According to PET-OMat-S (machine-learned potential), MoNi5 in Cmmm has a lowest optical phonon at the zone centre (negative if imaginary) of 172.2 cm⁻¹.
According to DFT-PBEsol, ScPtIn2 in Cmcm has a density of states within about 0.4 eV of the Fermi level of 0.445 states/eV per atom.
At the DFT-PBEsol level, the (110) surface of MnNi2Al3 in P4/mmm (7.9 Å film) shows a density of states within about 0.2 eV of the Fermi level of 0.474 states/eV per atom, a spin polarisation near the Fermi level of -5.45 % and a largest spin moment on one atom of 3.021 μB.
According to vdW-DF2, Ge2Ti2V in P4/mbm has a calculated band gap of 0.00 eV.
At the BLYP level, In(Sr) in GeS5Sr4 in I4 (1 out of 16) shows a net spin moment of the cell of 1 μB and a largest spin moment on one atom of 0.369 μB.
At the TASK level, an isolated sheet of O3-nickel dioxide (thickness of 4 layers) shows a hole mass (harmonic mean over directions) of 3.260 m_e.
At the hybrid DFT (HSE06) level, V(Ga)[0] (next to 1 In and 3 Te) in a sheet of Ga3In3STe5 (60-atom supercell, elemental reference states) shows a formation energy of 2.62 eV.
According to PBEsol+SOC, N2PU2 (10-11) in P-3m1 (5.8 Å thick film) has a calculated band gap of 0.00 eV.